{"formula": "Mg2N3Ta", "sg": "Cmc2_1, orthorhombic", "xc": "Boltzmann equation in r²SCAN", "share of the lattice thermal conductivity that is tunnelling between modes at 300 K by the Boltzmann equation in r2SCAN [%]": 0.44, "ratio of the best direction's lattice thermal conductivity to the worst's at 300 K by the Boltzmann equation in r2SCAN": 1.20, "lattice thermal conductivity in its worst direction at 300 K by the Boltzmann equation in r2SCAN [W/(m K)]": 31.35, "mean width of the phonons, as a share of their frequency, at 300 K by the Boltzmann equation in r2SCAN [%]": 0.59, "mean lattice thermal conductivity in r2SCAN at 300 K [W/(m K)]": 33.7}
{"formula": "Ca2GeO4", "sg": "Pnma", "xc": "Boltzmann equation in r²SCAN", "share of the lattice thermal conductivity that is tunnelling between modes at 300 K by the Boltzmann equation in r2SCAN [%]": 5.37, "ratio of the best direction's lattice thermal conductivity to the worst's at 300 K by the Boltzmann equation in r2SCAN": 1.58, "lattice thermal conductivity in its worst direction at 300 K by the Boltzmann equation in r2SCAN [W/(m K)]": 5.09, "mean width of the phonons, as a share of their frequency, in r2SCAN at 300 K [%]": 1.6, "mean lattice thermal conductivity at 300 K by the Boltzmann equation in r2SCAN [W/(m K)]": 7.04, "measured": "Ca2GeO4 (cunyite, Pnma): thermal conductivity 0.03 W/(cm K) (298 K, Cr4+-doped laser crystal)"}
{"formula": "Mg4SeTe3", "sg": "P-4m2, tetragonal", "xc": "Boltzmann equation in r²SCAN+rVV10", "share of the lattice thermal conductivity that is tunnelling between modes at 300 K by the Boltzmann equation in r2SCAN [%]": 0.72, "ratio of the best direction's lattice thermal conductivity to the worst's at 300 K by the Boltzmann equation in r2SCAN": 1.24, "lattice thermal conductivity in r2SCAN with dispersion forces at 300 K in the worst direction [W/(m K)]": 8.70, "mean width of the phonons, as a share of their frequency, at 300 K by the Boltzmann equation in r2SCAN [%]": 0.78, "mean lattice thermal conductivity at 300 K by the Boltzmann equation in r2SCAN [W/(m K)]": 10.09}
{"formula": "Ag2BGaSe4", "sg": "I-4, tetragonal", "xc": "Boltzmann equation in r²SCAN", "share of the lattice thermal conductivity that is tunnelling between modes at 300 K by the Boltzmann equation in r2SCAN [%]": 22.00, "ratio of the best direction's lattice thermal conductivity to the worst's at 300 K by the Boltzmann equation in r2SCAN": 1.37, "lattice thermal conductivity in its worst direction at 300 K by the Boltzmann equation in r2SCAN [W/(m K)]": 0.56, "mean width of the phonons, as a share of their frequency, at 300 K by the Boltzmann equation in r2SCAN [%]": 4.90, "mean lattice thermal conductivity at 300 K by the Boltzmann equation in r2SCAN [W/(m K)]": 0.69}
{"formula": "SnSr2", "sg": "Pnma, orthorhombic", "xc": "Boltzmann equation in r²SCAN", "share of the lattice thermal conductivity that is tunnelling between modes at 300 K by the Boltzmann equation in r2SCAN [%]": 11.88, "ratio of the best direction's lattice thermal conductivity to the worst's at 300 K by the Boltzmann equation in r2SCAN": 1.06, "lattice thermal conductivity in its worst direction at 300 K by the Boltzmann equation in r2SCAN [W/(m K)]": 1.02, "mean width of the phonons, as a share of their frequency, at 300 K by the Boltzmann equation in r2SCAN [%]": 2.04, "mean lattice thermal conductivity in r2SCAN at 300 K [W/(m K)]": 1.06}
{"formula": "CuPdS3Sb", "sg": "P2_12_12_1, orthorhombic", "xc": "Boltzmann equation in r²SCAN", "share of the lattice thermal conductivity that is tunnelling between modes at 300 K by the Boltzmann equation in r2SCAN [%]": 4.45, "ratio of the best direction's lattice thermal conductivity to the worst's at 300 K by the Boltzmann equation in r2SCAN": 1.64, "lattice thermal conductivity in its worst direction at 300 K by the Boltzmann equation in r2SCAN [W/(m K)]": 2.63, "mean width of the phonons, as a share of their frequency, at 300 K by the Boltzmann equation in r2SCAN [%]": 1.54, "mean lattice thermal conductivity in r2SCAN at 300 K [W/(m K)]": 3.2}
{"formula": "Ge2O6Zr", "sg": "P-31m, trigonal", "xc": "Boltzmann equation in r²SCAN", "share of the lattice thermal conductivity that is tunnelling between modes at 300 K by the Boltzmann equation in r2SCAN [%]": 2.55, "ratio of the best direction's lattice thermal conductivity to the worst's at 300 K by the Boltzmann equation in r2SCAN": 1.11, "lattice thermal conductivity in r2SCAN at 300 K in the worst direction [W/(m K)]": 15.95, "mean width of the phonons, as a share of their frequency, at 300 K by the Boltzmann equation in r2SCAN [%]": 1.20, "mean lattice thermal conductivity at 300 K by the Boltzmann equation in r2SCAN [W/(m K)]": 17.16}
{"formula": "Sr2Cu2ZrS5", "sg": "C2/m", "xc": "Boltzmann equation in r²SCAN", "share of the lattice thermal conductivity that is tunnelling between modes at 300 K by the Boltzmann equation in r2SCAN [%]": 11.67, "ratio of the best direction's lattice thermal conductivity to the worst's at 300 K by the Boltzmann equation in r2SCAN": 2.49, "lattice thermal conductivity in its worst direction at 300 K by the Boltzmann equation in r2SCAN [W/(m K)]": 1.22, "mean width of the phonons, as a share of their frequency, at 300 K by the Boltzmann equation in r2SCAN [%]": 4.09, "mean lattice thermal conductivity at 300 K by the Boltzmann equation in r2SCAN [W/(m K)]": 1.88}
{"formula": "Pt2S3Tl", "sg": "P-3m1, trigonal", "xc": "Boltzmann equation in r²SCAN+rVV10", "remark": "relaxed again to a c axis 7% shorter than its try's", "share of the lattice thermal conductivity that is tunnelling between modes at 300 K by the Boltzmann equation in r2SCAN [%]": 5.95, "mean width of the phonons, as a share of their frequency, at 300 K by the Boltzmann equation in r2SCAN [%]": 1.22}
{"formula": "Al4BaO7", "sg": "C2/c, monoclinic", "xc": "Boltzmann equation in r²SCAN", "share of the lattice thermal conductivity that is tunnelling between modes at 300 K by the Boltzmann equation in r2SCAN [%]": 7.83, "mean width of the phonons, as a share of their frequency, at 300 K by the Boltzmann equation in r2SCAN [%]": 1.23, "mean lattice thermal conductivity in r2SCAN at 300 K [W/(m K)]": 7.1}
{"formula": "InSbTe2", "sg": "R3m", "xc": "Boltzmann equation in r²SCAN+rVV10", "share of the lattice thermal conductivity that is tunnelling between modes at 300 K by the Boltzmann equation in r2SCAN [%]": 16.61, "mean width of the phonons, as a share of their frequency, at 300 K by the Boltzmann equation in r2SCAN [%]": 4.71}
{"formula": "Al4O11Y4", "sg": "P1, triclinic", "xc": "Boltzmann equation in r²SCAN", "share of the lattice thermal conductivity that is tunnelling between modes at 300 K by the Boltzmann equation in r2SCAN [%]": 7.00, "ratio of the best direction's lattice thermal conductivity to the worst's at 300 K by the Boltzmann equation in r2SCAN": 1.41, "lattice thermal conductivity in its worst direction at 300 K by the Boltzmann equation in r2SCAN [W/(m K)]": 7.39, "mean width of the phonons, as a share of their frequency, at 300 K by the Boltzmann equation in r2SCAN [%]": 1.70, "mean lattice thermal conductivity in r2SCAN at 300 K [W/(m K)]": 9.09}
{"formula": "PbSb2Te4", "sg": "R-3m, rhombohedral", "xc": "Boltzmann equation in r²SCAN+rVV10", "share of the lattice thermal conductivity that is tunnelling between modes at 300 K by the Boltzmann equation in r2SCAN [%]": 18.46, "ratio of the best direction's lattice thermal conductivity to the worst's at 300 K by the Boltzmann equation in r2SCAN": 2.33, "lattice thermal conductivity in its worst direction at 300 K by the Boltzmann equation in r2SCAN [W/(m K)]": 0.56, "mean width of the phonons, as a share of their frequency, at 300 K by the Boltzmann equation in r2SCAN [%]": 3.90, "mean lattice thermal conductivity in r2SCAN with dispersion forces at 300 K [W/(m K)]": 1.06}
{"formula": "In2AlN3", "sg": "Cmc21", "xc": "Boltzmann equation in r²SCAN", "share of the lattice thermal conductivity that is tunnelling between modes at 300 K by the Boltzmann equation in r2SCAN [%]": 0.16, "ratio of the best direction's lattice thermal conductivity to the worst's at 300 K by the Boltzmann equation in r2SCAN": 1.17, "lattice thermal conductivity in its worst direction at 300 K by the Boltzmann equation in r2SCAN [W/(m K)]": 44.94, "mean width of the phonons, as a share of their frequency, at 300 K by the Boltzmann equation in r2SCAN [%]": 0.37, "mean lattice thermal conductivity in r2SCAN at 300 K [W/(m K)]": 49.53}
{"formula": "AsIn3S3", "sg": "Cm, monoclinic", "xc": "Boltzmann equation in r²SCAN+rVV10", "share of the lattice thermal conductivity that is tunnelling between modes at 300 K by the Boltzmann equation in r2SCAN [%]": 3.13, "ratio of the best direction's lattice thermal conductivity to the worst's at 300 K by the Boltzmann equation in r2SCAN": 2.91, "lattice thermal conductivity in its worst direction at 300 K by the Boltzmann equation in r2SCAN [W/(m K)]": 1.25, "mean width of the phonons, as a share of their frequency, at 300 K by the Boltzmann equation in r2SCAN [%]": 2.40, "mean lattice thermal conductivity at 300 K by the Boltzmann equation in r2SCAN [W/(m K)]": 2.40, "mean lattice thermal conductivity in r2SCAN with dispersion forces at 300 K in grains of 20 nm [W/(m K)]": 1.13}
{"formula": "Ca2PBr", "sg": "R-3m", "xc": "Boltzmann equation in r²SCAN+rVV10", "share of the lattice thermal conductivity that is tunnelling between modes at 300 K by the Boltzmann equation in r2SCAN [%]": 3.14, "ratio of the lattice thermal conductivity in r2SCAN with dispersion forces at 300 K in the best direction to that in the worst": 1.62, "lattice thermal conductivity in r2SCAN with dispersion forces at 300 K in the worst direction [W/(m K)]": 1.96, "mean width of the phonons, as a share of their frequency, in r2SCAN with dispersion forces at 300 K [%]": 2.3, "mean lattice thermal conductivity at 300 K by the Boltzmann equation in r2SCAN [W/(m K)]": 2.77}
{"formula": "BeP2Si", "sg": "I-42d, tetragonal", "xc": "Boltzmann equation in r²SCAN", "share of the lattice thermal conductivity that is tunnelling between modes at 300 K by the Boltzmann equation in r2SCAN [%]": 0.39, "ratio of the best direction's lattice thermal conductivity to the worst's at 300 K by the Boltzmann equation in r2SCAN": 1.06, "lattice thermal conductivity in its worst direction at 300 K by the Boltzmann equation in r2SCAN [W/(m K)]": 124.01, "mean width of the phonons, as a share of their frequency, in r2SCAN at 300 K [%]": 0.2, "mean lattice thermal conductivity at 300 K by the Boltzmann equation in r2SCAN [W/(m K)]": 126.51}
{"formula": "BiGdO3", "sg": "R-3, rhombohedral", "xc": "Boltzmann equation in r²SCAN", "share of the lattice thermal conductivity that is tunnelling between modes at 300 K by the Boltzmann equation in r2SCAN [%]": 14.71, "mean width of the phonons, as a share of their frequency, in r2SCAN at 300 K [%]": 4.5}
{"formula": "Ga2SiTe", "sg": "I-42d, tetragonal", "xc": "Boltzmann equation in r²SCAN", "share of the lattice thermal conductivity that is tunnelling between modes at 300 K by the Boltzmann equation in r2SCAN [%]": 1.00, "ratio of the best direction's lattice thermal conductivity to the worst's at 300 K by the Boltzmann equation in r2SCAN": 1.12, "lattice thermal conductivity in r2SCAN at 300 K in the worst direction [W/(m K)]": 10.9, "mean width of the phonons, as a share of their frequency, at 300 K by the Boltzmann equation in r2SCAN [%]": 0.60, "mean lattice thermal conductivity at 300 K by the Boltzmann equation in r2SCAN [W/(m K)]": 11.79}
{"formula": "MgZn3Te4", "sg": "I-42m", "xc": "Boltzmann equation in r²SCAN", "share of the lattice thermal conductivity that is tunnelling between modes at 300 K by the Boltzmann equation in r2SCAN [%]": 0.86, "ratio of the best direction's lattice thermal conductivity to the worst's at 300 K by the Boltzmann equation in r2SCAN": 1.06, "lattice thermal conductivity in its worst direction at 300 K by the Boltzmann equation in r2SCAN [W/(m K)]": 11.96, "mean width of the phonons, as a share of their frequency, at 300 K by the Boltzmann equation in r2SCAN [%]": 0.99, "mean lattice thermal conductivity in r2SCAN at 300 K [W/(m K)]": 12.45}
{"formula": "potassium tetratitanate", "sg": "C2/m, monoclinic", "xc": "Boltzmann equation in r²SCAN", "share of the lattice thermal conductivity that is tunnelling between modes at 300 K by the Boltzmann equation in r2SCAN [%]": 24.34, "ratio of the best direction's lattice thermal conductivity to the worst's at 300 K by the Boltzmann equation in r2SCAN": 3.69, "lattice thermal conductivity in its worst direction at 300 K by the Boltzmann equation in r2SCAN [W/(m K)]": 1.14, "mean width of the phonons, as a share of their frequency, at 300 K by the Boltzmann equation in r2SCAN [%]": 2.84, "mean lattice thermal conductivity in r2SCAN at 300 K [W/(m K)]": 2.53}
{"formula": "Zn2TeSe", "sg": "R3m", "xc": "Boltzmann equation in r²SCAN", "share of the lattice thermal conductivity that is tunnelling between modes at 300 K by the Boltzmann equation in r2SCAN [%]": 0.66, "ratio of the best direction's lattice thermal conductivity to the worst's at 300 K by the Boltzmann equation in r2SCAN": 1.05, "lattice thermal conductivity in its worst direction at 300 K by the Boltzmann equation in r2SCAN [W/(m K)]": 10.89, "mean width of the phonons, as a share of their frequency, at 300 K by the Boltzmann equation in r2SCAN [%]": 1.05, "mean lattice thermal conductivity in r2SCAN at 300 K [W/(m K)]": 11.2}
{"formula": "MnPt2Se6", "sg": "C2/m, monoclinic", "xc": "Boltzmann equation in r²SCAN+rVV10", "share of the lattice thermal conductivity that is tunnelling between modes at 300 K by the Boltzmann equation in r2SCAN [%]": 0.24, "mean width of the phonons, as a share of their frequency, at 300 K by the Boltzmann equation in r2SCAN [%]": 0.36}
{"formula": "Cd2O5Si", "sg": "Imm2, orthorhombic", "xc": "Boltzmann equation in r²SCAN", "share of the lattice thermal conductivity that is tunnelling between modes at 300 K by the Boltzmann equation in r2SCAN [%]": 18.76, "ratio of the lattice thermal conductivity in r2SCAN at 300 K in the best direction to that in the worst": 1.14, "lattice thermal conductivity in r2SCAN at 300 K in the worst direction [W/(m K)]": 1.28, "mean width of the phonons, as a share of their frequency, in r2SCAN at 300 K [%]": 6.1, "mean lattice thermal conductivity at 300 K by the Boltzmann equation in r2SCAN [W/(m K)]": 1.40}
{"formula": "BeCu2GeS4", "sg": "I-42m, tetragonal", "xc": "Boltzmann equation in r²SCAN", "share of the lattice thermal conductivity that is tunnelling between modes at 300 K by the Boltzmann equation in r2SCAN [%]": 1.60, "ratio of the best direction's lattice thermal conductivity to the worst's at 300 K by the Boltzmann equation in r2SCAN": 1.09, "lattice thermal conductivity in its worst direction at 300 K by the Boltzmann equation in r2SCAN [W/(m K)]": 8.74, "mean width of the phonons, as a share of their frequency, at 300 K by the Boltzmann equation in r2SCAN [%]": 2.06, "mean lattice thermal conductivity at 300 K by the Boltzmann equation in r2SCAN [W/(m K)]": 9.28}
{"formula": "antifluorite sodium monoxide", "xc": "Boltzmann equation in r²SCAN", "share of the lattice thermal conductivity that is tunnelling between modes at 300 K by the Boltzmann equation in r2SCAN [%]": 3.28, "ratio of the best direction's lattice thermal conductivity to the worst's at 300 K by the Boltzmann equation in r2SCAN": 1.00, "lattice thermal conductivity in its worst direction at 300 K by the Boltzmann equation in r2SCAN [W/(m K)]": 9.96, "mean width of the phonons, as a share of their frequency, at 300 K by the Boltzmann equation in r2SCAN [%]": 4.57, "mean lattice thermal conductivity at 300 K by the Boltzmann equation in r2SCAN [W/(m K)]": 9.96, "mean lattice thermal conductivity in r2SCAN at 300 K in grains of 20 nm [W/(m K)]": 5.17}
{"formula": "Hf3O8Sn", "sg": "P2, monoclinic", "xc": "Boltzmann equation in r²SCAN", "share of the lattice thermal conductivity that is tunnelling between modes at 300 K by the Boltzmann equation in r2SCAN [%]": 2.68, "ratio of the best direction's lattice thermal conductivity to the worst's at 300 K by the Boltzmann equation in r2SCAN": 1.55, "lattice thermal conductivity in its worst direction at 300 K by the Boltzmann equation in r2SCAN [W/(m K)]": 8.49, "mean width of the phonons, as a share of their frequency, at 300 K by the Boltzmann equation in r2SCAN [%]": 1.28, "mean lattice thermal conductivity in r2SCAN at 300 K [W/(m K)]": 11.41}
{"formula": "AgCuIn10S16", "sg": "P-4m2, tetragonal", "xc": "Boltzmann equation in r²SCAN", "share of the lattice thermal conductivity that is tunnelling between modes at 300 K by the Boltzmann equation in r2SCAN [%]": 9.67, "ratio of the best direction's lattice thermal conductivity to the worst's at 300 K by the Boltzmann equation in r2SCAN": 1.03, "lattice thermal conductivity in its worst direction at 300 K by the Boltzmann equation in r2SCAN [W/(m K)]": 2.47, "mean width of the phonons, as a share of their frequency, at 300 K by the Boltzmann equation in r2SCAN [%]": 2.81, "mean lattice thermal conductivity at 300 K by the Boltzmann equation in r2SCAN [W/(m K)]": 2.51}
{"formula": "BaCa2O3", "sg": "P-3m1, trigonal", "xc": "Boltzmann equation in r²SCAN", "share of the lattice thermal conductivity that is tunnelling between modes at 300 K by the Boltzmann equation in r2SCAN [%]": 7.39, "ratio of the best direction's lattice thermal conductivity to the worst's at 300 K by the Boltzmann equation in r2SCAN": 1.32, "lattice thermal conductivity in its worst direction at 300 K by the Boltzmann equation in r2SCAN [W/(m K)]": 3.28, "mean width of the phonons, as a share of their frequency, at 300 K by the Boltzmann equation in r2SCAN [%]": 3.47, "mean lattice thermal conductivity at 300 K by the Boltzmann equation in r2SCAN [W/(m K)]": 3.98, "mean lattice thermal conductivity in r2SCAN at 300 K in grains of 20 nm [W/(m K)]": 2.36}
{"formula": "Cd2GeSe4", "sg": "I-42m, tetragonal", "xc": "Boltzmann equation in r²SCAN", "share of the lattice thermal conductivity that is tunnelling between modes at 300 K by the Boltzmann equation in r2SCAN [%]": 2.23, "ratio of the best direction's lattice thermal conductivity to the worst's at 300 K by the Boltzmann equation in r2SCAN": 1.50, "lattice thermal conductivity in its worst direction at 300 K by the Boltzmann equation in r2SCAN [W/(m K)]": 2.46, "mean width of the phonons, as a share of their frequency, at 300 K by the Boltzmann equation in r2SCAN [%]": 2.06, "mean lattice thermal conductivity in r2SCAN at 300 K [W/(m K)]": 2.87}
{"formula": "Al2BeN4Si", "sg": "I-42m, tetragonal", "xc": "Boltzmann equation in r²SCAN", "share of the lattice thermal conductivity that is tunnelling between modes at 300 K by the Boltzmann equation in r2SCAN [%]": 0.29, "ratio of the best direction's lattice thermal conductivity to the worst's at 300 K by the Boltzmann equation in r2SCAN": 1.16, "lattice thermal conductivity in r2SCAN at 300 K in the worst direction [W/(m K)]": 102, "mean width of the phonons, as a share of their frequency, at 300 K by the Boltzmann equation in r2SCAN [%]": 0.25, "mean lattice thermal conductivity at 300 K by the Boltzmann equation in r2SCAN [W/(m K)]": 107.46}
{"formula": "O5Sc2Sr2", "sg": "Pbam, orthorhombic", "xc": "Boltzmann equation in r²SCAN", "share of the lattice thermal conductivity that is tunnelling between modes at 300 K by the Boltzmann equation in r2SCAN [%]": 25.84, "ratio of the best direction's lattice thermal conductivity to the worst's at 300 K by the Boltzmann equation in r2SCAN": 1.14, "lattice thermal conductivity in its worst direction at 300 K by the Boltzmann equation in r2SCAN [W/(m K)]": 2.36, "mean width of the phonons, as a share of their frequency, at 300 K by the Boltzmann equation in r2SCAN [%]": 5.69, "mean lattice thermal conductivity in r2SCAN at 300 K [W/(m K)]": 2.57}